Simulation summary

With HSE06 + SOC, we obtain for InAs0.5P0.5/InAs0.3125P0.6875 on InAs(001) a CBM of InAs₀.₃₁₂₅P₀.₆₈₇₅ relative to InAs₀.₅P₀.₅ of 0.082 eV, a VBM of InAs₀.₅P₀.₅ relative to InAs₀.₃₁₂₅P₀.₆₈₇₅ of 0.036 eV, a theoretical energy gap of InAs₀.₅P₀.₅ of 0.652 eV and a theoretical energy gap of InAs₀.₃₁₂₅P₀.₆₈₇₅ of 0.770 eV.
With r2SCAN+rVV10, we obtain for the CuTe (001) (Pmmn)/HfN (100) (Fm-3m) interface a separation work of 1.43 J/m², a shortest film–substrate distance of 2.99 angstrom and a ΔΦ (CuTe relative to HfN) of 2.49 eV.